Compound & Space group & System & Functional & Remark & E$_{form}$ [eV atom⁻¹] \\
\hline
TiTaVNbO$_{8}$ & No. 25 & - & optB88-vdW & - & -2.85 \\
NiGaSn$_{2}$O$_{6}$ & No. 146 & - & r2SCAN+rVV10 & doubtful: it includes the strain energy of another functional's geometry & -1.66 \\
ZrSnTe$_{4}$ & No. 10 & - & rVV10 & - & -0.43 \\
Ac$_{2}$SiBr$_{2}$ & No. 164 & 2D slab, 1 layer & N12 & doubtful: it includes the strain energy of another functional's geometry & -1.35 \\
VIr$_{2}$Te$_{6}$ & No. 12 & - & PBEsol & - & -0.28 \\
Hf4ZrS4Se6 & Cm & - & optB88-vdW & doubtful: it includes the strain energy of another functional's geometry & -1.60 \\
Nb$_{2}$CSb & No. 166 & - & r2SCAN+SOC & doubtful: it includes the strain energy of another functional's geometry & -0.47 \\
Nb$_{2}$TiVS$_{5}$O$_{3}$ & No. 8 & - & AM05 & doubtful: it includes the strain energy of another functional's geometry & -1.53 \\